DFT results

## methylated amorphous SiO2 (a model of SiOCH), with 2.8 Si-CH3 and 1.4 OH per nm², reaction O-H* + Hf(OiPr)4 → O-Hf(OiPr)3* + iPrOH (Hf(OiPr)4 = tetraisopropoxohafnium), 1.45 nm² cell, gas at 10 Pa
transition-state theory on r2SCAN+rVV10 results
remark: this method missed its lab check on sticking probabilities; one patch of a glass that a learned potential made; the slab may have a lower form
Arrhenius activation energy of the reaction from the adsorbed state (250 °C): 0.12 eV
log10 of the prefactor of the reaction from the adsorbed state in s⁻¹ (250 °C): 13.1
log10 of the rate constant of the reaction from the adsorbed state in s⁻¹ (250 °C): 11.9
log10 of the reverse rate constant in s⁻¹ (250 °C): 7.4
log10 of the reaction probability per collision (250 °C): 0.0